First-principles data

Q: What does PBEsol give for Mg2SiS4 (space group Fd-3m) (remark: doubtful)?
A: The ε_∞ (isotropic average) is 6.070 and the mean long-wavelength refractive index is 2.464.